Simulation summary

ZrSc$_{2}$Pt$_{3}$Zn$_{3}$ in No. 38 | WC | electronic DOS in a window of about ±0.4 eV centered on the Fermi energy: 0.696 states/eV per atom